compound, symmetry, theory, VRH shear modulus G [GPa], Hill-averaged Young's modulus [GPa], C11 [GPa], C12 [GPa], C13 [GPa]
Sc2AlN3, "P-3m1, No. 164", PBEsol, 157.6, 383.4, 452.4, 124.8, 97.32